First-principles data

- hexagonal-diamond Ge [P63/mmc], started as lonsdaleite: DFT (LDA) energy relative to the diamond structure 17.82 meV/atom